Simulation summary

NbP (I41md), free-standing 0.66 nm thick (112) film, 6 atomic layers, unlike faces with the top one Nb-terminated; RPBE on rescaled r²SCAN geometries (remark: functionals differ widely on its moments); Fermi-level DOS per atom 0.894 states/(eV atom)
amorphous oxide with a metal composition of In:Ga:Zn = 1:3:6, Zn atom (bonded to 4 O; 3.00 Å from the defect) at interstitial H (charge -1; as a hydroxyl; nearest metals Zn at 2.5 Å, Zn at 2.5 Å, Zn at 2.6 Å, Zn at 2.8 Å and Zn at 3.0 Å); HSE06 on r²SCAN geometries (remark: such values missed their lab check; a learned potential made the glass; it may ionize in a larger cell; metals trap two of the electrons, and in HSE06 such forms are almost never as stable as charge +1); C_Q (e²qQ/h) of ⁶⁷Zn -17.4 MHz
amorphous In-Ga oxide (In:Ga = 1:1), O atom (bonded to 1 In and 2 Ga; 3.74 Å from the defect) at an O vacancy (charge +2; the missing O was bonded to 4 In; nearest metals In at 2.1 Å, In at 2.2 Å, In at 2.5 Å, In at 2.7 Å and Ga at 3.7 Å); LAK on r²SCAN geometries (remark: such values missed their lab check; a learned potential made the glass); ¹⁷O C_Q 4.10 MHz
O-site Cl dopant in a-InGaZnO4 (270 K/ps quench), O site coordinated by one Ga (1.84 Å), two Zn (2.05, 2.18 Å) and one In (2.14 Å) in the pristine host, Fermi level at CBM, relative to ½Cl2 and ½O2; HSE06 (relaxed in HSE06) (remark: a learned potential made the glass; not checked against measurements; one site in one model); energy required to form the defect in charge state +1 2.67 eV; energy required to form the defect in charge state -1 3.49 eV
clean W(110), surface W atom (bonded to 10 W, and to O of the adsorbate; 0.1 Å above the adsorbate-free surface's top heavy atom; one of 2 alike) beside the adsorbed product of the step MoO2Cl2 → MoO2Cl* + Cl*, θ = 0.88 nm⁻²; RPBE ΔSCF on r²SCAN+rVV10 geometries (remark: its lab check passed, but had no case like this; the product may have lower forms); W 4f7/2 binding energy (referenced to the Fermi level, calibrated to one measured line) 31.53 eV; W 4f7/2 binding energy shift relative to the substrate peak 0.14 eV
fluorine-passivated Si0.5Ge0.5(100)-2×1 surface with a single F bonded to every dimer atom, etch step (*Ge)(*Si)SiF2 + HF(g) → (*Ge)SiF3 + *SiH (HF breaking the Si-Si back bond; once the site has reacted with 1 F2), at the Si that starts bonded to F at 1.59, F at 1.59, Si at 2.34 and Ge at 2.38 Å, whose 2.34 Å bond breaks, 1.22 nm² cell; r²SCAN+rVV10 (remark: its k-points omit Γ, so the gap may be too wide; one random arrangement of the alloy); pre-reaction highest occupied energy level of the slab with respect to vacuum -7.05 eV; energy of the lowest unoccupied state of the initial slab, referenced to vacuum -5.57 eV
diamond cubic Si (Fd-3m), B on Si's site next to interstitial C, charge 0, C2v symmetry, local vibrational mode: the 3rd highest of 4, an asymmetric Si-B-Si stretch; r2SCAN; wave number within the harmonic approximation 679 cm^-1; harmonic vibrational frequency (64-site supercell, single k-point) 670 cm^-1; ω_harm (defect B: ¹¹B → ¹⁰B) 705 cm^-1
single Cu adatom on Cu(111) at an I coverage of 0.25 ML; RPBE (remark: the same calculation in r2SCAN+rVV10 missed its lab check on metal adatoms; the added element's arrangement is assumed); adsorption energy relative to the free atom (negative = bound) -2.618 eV